Calculated properties

According to r2SCAN ΔSCF on r2SCAN+rVV10 geometries, a surface Ta atom (bonded to 5 N; 0.7 Å below the surface's top heavy atom; one of 16 alike) of distorted cubic TaN(100) without adsorbates (remark: its lab check passed, but had no case like this; the thin slab distorts; the surface is metastable, as it has a lower form; the slab is probably too thin, so it may be 0.4 eV off) has a core-level Ta 4f7/2 binding-energy shift (relative to the substrate's own line) of -0.18 eV, an initial-state part of the Ta 4f7/2 shift (relative to the substrate's own line) of -0.31 eV and a final-state (screening) part of the Ta 4f7/2 shift (relative to the substrate's own line) of 0.13 eV.